Calculated properties

When a S dopant on an As site (SAs) in monoclinic AuGeAs in #5 (in the growth limit that most favours this defect) is calculated with r2SCAN with HSE06 band edges, the E_f(q = +1, EF = E_VBM) is 0.28 eV, the E_f(q = 0, EF = E_VBM) is 0.73 eV and the E_f(q = -1, EF = E_VBM) is 1.53 eV. We ran r2SCAN with HSE06 band edges on an O self-interstitial (Oᵢ) in triclinic Hf₃ZrO₈ in #2 (in the growth limit that most favours this defect) and found that its E_f(q = +2, EF = E_VBM) is 1.20 eV, its E_f(q = +1, EF = E_VBM) is 1.87 eV, its E_f(q = 0, EF = E_VBM) is 2.86 eV, its E_f(q = -1, EF = E_VBM) is 5.42 eV and its E_f(q = -2, EF = E_VBM) is 7.44 eV. We ran r2SCAN with HSE06 band edges on a Dy dopant on a Ca site (DyCa) in monoclinic Ca₉CdO₁₀ in #12 (Wyckoff position 4h (0, 0.3, 0.5), at the chemical potential limit most favourable to the defect) (remark: further charges may be stable) and found that its E_f(q = +1, EF = E_VBM) is -2.50 eV and its E_f(q = -1, EF = E_VBM) is 7.13 eV. When a N dopant on a S site (NS) in triclinic Na₂Ba₂UO₂S₄ in #2 (Wyckoff position 2i (0.1, 0.2, 0.62), at the chemical potential limit that most favours the defect) is calculated with r2SCAN with HSE06 band edges, the E_f(q = +1, EF = E_VBM) is 3.35 eV, the E_f(q = 0, EF = E_VBM) is 3.67 eV and the E_f(q = -1, EF = E_VBM) is 4.53 eV.